{"formula": "trigonal B2 N1 P1", "sg": "P3m1, No. 156", "case": "+1% uniaxial strain along [1-100]", "xc": "DFT-LDA", "energy relative to the unstrained cell [meV/atom]": 1.212, "uniaxial stress, positive in tension [GPa]": 4.439}
{"formula": "trigonal Ag6 Se5 Te1", "sg": "P3m1, No. 156", "case": "-4.5% biaxial strain in the (0001) plane", "xc": "MACE-MPA-0 (machine-learned potential)", "energy relative to the unstrained cell [meV/atom]": 17.37, "mean in-plane stress, positive in tension [GPa]": -2.307}
{"formula": "trigonal Al4 S1 Se1 Te2", "sg": "P3m1, No. 156", "case": "-1.5% biaxial strain in the (0001) plane", "xc": "PBE+D3", "energy relative to the unstrained cell [meV/atom]": 3.805, "mean in-plane stress, positive in tension [GPa]": -1.512}
{"formula": "tetragonal Co3 Cu3 Pt2", "sg": "P4mm, No. 99", "case": "+3.6% shear strain between [001] and [110]", "xc": "EAM (force field)", "energy relative to the unstrained cell [meV/atom]": 4.012, "shear stress [GPa]": 3.020}
{"formula": "CdHg2SeTe2", "sg": "P3m1", "case": "+1.8% shear strain between [1-100] and [11-20]", "xc": "GGA-PBE", "energy relative to the unstrained cell [meV/atom]": 0.415, "shear stress [GPa]": 0.242}
{"formula": "monoclinic ordered Sn₀.₅Ge₀.₂₅Si₀.₂₅", "sg": "Pm, No. 6", "case": "-1% uniaxial strain along [001]", "xc": "DFT-LDA", "energy relative to the unstrained cell [meV/atom]": 0.908, "uniaxial stress, positive in tension [GPa]": -1.043}
{"formula": "cubic BP", "case": "+2.4% biaxial strain in the (110) plane, other dimensions held", "xc": "GFN1-xTB (tight binding)", "energy relative to the unstrained cell [meV/atom]": 17.26, "mean in-plane stress, positive in tension [GPa]": 9.131}
{"formula": "hexagonal Al3 C5 Zr3", "sg": "P6₃/mmc, No. 194", "case": "-0.5% uniaxial strain along [1-100]", "xc": "PET-OMat-S (machine-learned potential)", "energy relative to the unstrained cell [meV/atom]": 0.328, "uniaxial stress, positive in tension [GPa]": -1.724}